Simulation summary

C10H2F4 (space group P21/c) / r2SCAN+rVV10 / nearest neighbours (C–H): 1.07 Å / nearest neighbours (C–C): 1.21 Å / nearest neighbours (C–F): 1.33 Å
PdPt3Te8 (space group C2/m) / r2SCAN+rVV10 / nearest neighbours (Pt–Te): 2.69 Å / nearest neighbours (Pd–Te): 2.70 Å
MnRh2Ga3 (space group P4/mmm) / r2SCAN / nearest neighbours (Rh–Ga): 2.59 Å / nearest neighbours (Mn–Ga): 2.65 Å
YNbC2 (space group Pnma) / r2SCAN / nearest neighbours (Nb–C): 2.14 Å / nearest neighbours (Y–C): 2.50 Å
Y2AuSn3 (space group Fmmm) / r2SCAN / nearest neighbours (Au–Sn): 2.62 Å / nearest neighbours (Y–Sn): 3.27 Å
LaZrSe3 (space group C2/m) / r2SCAN+rVV10 / nearest neighbours (Zr–Se): 2.69 Å / nearest neighbours (La–Se): 2.93 Å
IrInH6 (space group C2) / r2SCAN+rVV10 / nearest neighbours (Ir–H): 1.65 Å / nearest neighbours (In–H): 2.16 Å
PuI2F4 (space group P-1) / r2SCAN+rVV10 / nearest neighbours (Pu–F): 2.25 Å / nearest neighbours (I–I): 2.66 Å